r²SCAN run on a Si dangling bond (backed by one Ge, one O and one Si) near the interface of HfO2/SiO2 on Si0.75Ge0.25(001) strained to Si, 0.6 Å into the Si0.75Ge0.25 from interface 1, the upper (001) face of Si0.75Ge0.25 against SiO2, total charge 0, reaction: Si• + H2S → Si-SH + H (remark: one path at one site in one model; the released atom ends up bonded, not free; more than one step, with one saddle converged; not checked against measurements) finished: transition-state energy, ETS, with the bare neutral dangling bond and H2S in the gas phase as the energy zero = 1.03 eV
r²SCAN run on dangling bond on a silicon atom with two Si and one O nearest neighbors, in the vicinity of the SiO2/Si(001) interface, 1.2 Å into the Si from interface 1, total charge 0, reaction: Si• + H2S → Si-SH + H (remark: one path at one site in one model; the bonds that change differ from those named; the released atom ends up bonded, not free; not checked against measurements) finished: transition-state energy, ETS, with the bare neutral dangling bond and H2S in the gas phase as the energy zero = 0.33 eV, final-state energy relative to the isolated neutral dangling bond and gas-phase H2S = -0.72 eV